{"compound": "Sc2Rh5B2Ge", "space_group": "P4/mbm, no. 127", "system": "arsenic substitutional on germanium (AsGe), 1 of 4 replaced", "method": "r2SCAN meta-GGA", "lattice parameter a [Å]": 9.129, "cell parameter along the c axis [Å]": 3.160, "average bond length at the dopant site (8 nearest neighbors) [Å]": 2.606, "volumetric strain based on volume per atom [%]": 0.189}
{"compound": "TiIrGa5", "space_group": "P4/mmm, no. 123", "system": "silicon substitutional on gallium (SiGa) (11-fold site), 5% Si-doped", "method": "r2SCAN meta-GGA", "lattice parameter a [Å]": 4.214, "cell parameter along the c axis [Å]": 6.376, "average bond length at the dopant site (11 nearest neighbors) [Å]": 2.775, "volumetric strain based on volume per atom [%]": 0.192}
{"compound": "SrSiO3", "space_group": "Pna21, no. 33", "method": "HSE06 hybrid DFT", "lattice parameter a [Å]": 6.466, "b [Å]": 11.28, "cell parameter along the c axis [Å]": 4.704, "theoretical density [g/cm³]": 3.168, "average nearest-neighbor distance [Å]": 1.769, "minimum atomic pair distance r_min [Å]": 1.597, "observed": "SrSiO3 (hexagonal SrSiO3): density = 3.65 g/cm³ (single crystal)"}
{"compound": "ZnIrF6", "space_group": "R-3, no. 148", "system": "antimony substitutional on iridium (SbIr), 1 of 4 replaced", "method": "r2SCAN meta-GGA", "lattice parameter a [Å]": 5.004, "cell parameter along the c axis [Å]": 13.86, "average bond length at the dopant site (6 nearest neighbors) [Å]": 1.894, "volumetric strain based on volume per atom [%]": 0.770}